Computed values

Crystal & Space group & Case & Method & Remark & Result \\
\hline
TiH(NH)F(ads) → Ti(NH)F(ads) + H(ads) on TiN(100) with mixed N/Ti termination & - & - & optB88-vdW//rev-vdW-DF2 & this method puts whole depositions too far uphill & reaction energy at infinite separation of the adsorbed species 0.98 eV \\
aniline adsorbed on bare C54-TiSi2(001) & - & coverage 0.64 per nm², intact & r²SCAN+rVV10 & the thin slab distorts; the surface is metastable, as it has a lower form; a bond of the surface opens & closest bonding distance of adsorbate N to surface Ti 2.30 Å; largest change in C–N bond distance upon adsorption 0.041 Å; largest change in N–H bond distance upon adsorption 0.012 Å; largest change in carbon-carbon bond length on adsorption 0.011 Å \\
As2Se3 & C2/m & Sn on Se's site, on the 4i site with 3 As neighbours at a mean 2.64 Å & r²SCAN+rVV10 with HSE06 band edges & this method missed its lab check on levels & no-phonon line energy for hole trapping by the defect in charge state -2 0.55 eV; E_rel (h⁺ capture at q = -2) 0.15 eV; average phonon energy ⟨ħω⟩ for hole trapping at a defect of charge -2 17 meV; Huang–Rhys factor S (lower bound, hole capture, q = -2) 9.2; classical hole capture barrier (q = -2) 0.25 eV; full width at half maximum of the emission band at 300 K for hole capture at charge -2 0.21 eV \\
defect pyrochlore phase of CaZrO3 & - & stress-free & HSE06 on r²SCAN+rVV10 geometries & not checked against measurements; the defect-pyrochlore cell is probably only metastable; the defect-pyrochlore cell's phonons weren't tested & excess energy over the perovskite form 1717.0 meV per formula unit \\
tetragonal (P42/nmc) ZrO2 with Ti on 18.8% of the cation sites & - & stress-free, one quasi-random Zr26Ti6O64 cell & PBEsol & not checked against measurements; the tetragonal cell is distorted, and is tetragonal only on average & min(apc, bpc, cpc) 5.033 Å; intermediate pseudocubic lattice constant 5.033 Å; longest pseudocubic axis 5.219 Å \\
methylated amorphous SiO2 with 2.8 Si-CH3/nm² and 1.4 OH/nm² (model of SiOCH) & - & reaction O-H* + PH2(tBu) → O-PH(tBu)* + H2 (PH2(tBu) = (tert-butyl)phosphine), 1.45 nm² cell, gas at 10 Pa & transition-state theory on rev-vdW-DF2//r²SCAN+rVV10 & this method missed its lab check on sticking probabilities; one patch of a glass that a learned potential made; the slab may have a lower form; with estimated vibrations & Arrhenius activation energy for reaction from the adsorbed state (250 °C) 2.65 eV; common logarithm of the forward reaction rate coefficient (per second, from the adsorbed state) at 250 °C -14.4; log10 of the reverse rate constant in s⁻¹ at 250 °C -9.3; lg of the reactive collision probability at the surface at 250 °C -26.2 \\
gaseous bis(bis(trimethylsilyl)amido)germanium (Ge(hmds)2) & - & Ge atom (bonded to 2 N), isolated molecule & r²SCAN on r²SCAN+rVV10 geometries & - & atoms-in-molecules (AIM) charge on Ge in the ground state 1.08 e; Bader charge of Ge with the core hole (hole charge included) 1.36 e \\
gas-phase reaction AlH2(CH3O) → AlH(CH3O) + H & - & - & r²SCAN+rVV10//PBE0-D3(BJ) & not checked against measurements & enthalpy of reaction at 298 K 335.3 kJ/mol \\
gaseous AlH(NMe2)2 & - & name: bis(dimethylamido)hydridoaluminium & PBE0-D3(BJ)//ωB97X-D3(BJ) & not checked against measurements; the ion is at best metastable & adiabatic electron affinity -0.06 eV; VDE (anion) 0.85 eV \\
the aqueous cleavage of the Zn-O bond of Zn(OH)(H2O)2-OGa(OH)2(H2O) (a cluster model of an oxide of In, Ga, Zn or Sn, such as IGZO or ITO) by OH⁻ & - & 3 further explicit waters, etchant at 1 mol/L, hydrolysis & ωB97M-V/SMD//B3LYP-D4 & this method missed its lab check; the metal has fewer neighbors than in many solids, so may react far more easily than its film; the metal may hold too few waters; ωB97M-V's barriers on metals are below measured ones; forms with a further bridge, which can be much lower, were left out & gas-phase ΔEel part of the activation Gibbs energy at 25 °C 48.9 kJ/mol; continuum solvation contribution to ΔG‡ at 25 °C -15.8 kJ/mol; zero-point energy contribution to the Gibbs free energy of activation at 25 °C -5.5 kJ/mol; thermal enthalpy term ΔH‡_therm of the Gibbs energy of activation at 25 °C -0.4 kJ/mol; entropic contribution (−TΔS‡) to the Gibbs free energy of activation at 25 °C 0.5 kJ/mol \\
baddeleyite-type hafnium oxide & - & H_i-Si_Hf pair, charge 0, spin 1/2, about C1 symmetry, nucleus: O with 3 Hf at 2.06 to 2.16 Å, 2.85 Å from the atom with the most spin & HSE06 & this charge is never the stable one & principal component of A(¹⁷O) with the smallest absolute value -16.9 MHz; ¹⁷O A-tensor eigenvalue of intermediate magnitude -17.0 MHz; ¹⁷O HFC principal value Aii (greatest in magnitude) -26.4 MHz; core contribution to the ¹⁷O Fermi contact term 2.03 MHz \\
gas-phase bond fission of CHF2CN yielding CF2CN + H & - & parent molecule: difluoroacetonitrile & ωB97M-V//ωB97X-D3(BJ) & not checked against measurements & BDE(0 K) 4.06 eV \\